| compound | symmetry | system | method | remark | enthalpy of formation [eV atom⁻¹] |
|---|---|---|---|---|---|
| HfCd | P4/nmm, No. 129 | - | vdW-DF2 | - | -0.01 |
| AgAu2Sn4 | R-3m, No. 166 | - | optPBE-vdW | doubtful: it includes the strain energy of another functional's geometry | -0.07 |
| Ga3Al5N7P | P3m1, No. 156 | - | PET-MAD-S 1.6 (machine-learned potential) | - | -1.07 |
| Pb3Zn3S2Se4 | P3m1, No. 156 | - | LDA | - | -0.47 |
| Fe3Co5Pd2 | P3m1, No. 156 | - | r2SCAN | - | 0.09 |
| La2IrRu2Ni | C2/m | - | r2SCAN | - | -0.39 |
| MnNbZn6 | P4/mmm, No. 123 | - | r2SCAN | - | -0.13 |
| Na2InGaS4 | Amm2, No. 38 | - | HSE06 | - | -0.97 |
| ordered CdSe0.5Te0.5 | P4/nmm, No. 129 | - | MACE-MPA-0 (machine-learned potential) | doubtful: it includes the strain energy of another functional's geometry | -0.38 |
| PbSnTe2 | P-1, No. 2 | ordered P-1 structure | PBEsol | - | -0.32 |
| LaPtAs | I4_1md, No. 109 | - | LDA | doubtful: it includes the strain energy of another functional's geometry | -1.26 |
| NaLiTiF6 | P312, No. 149 | - | PBEsol | - | -3.22 |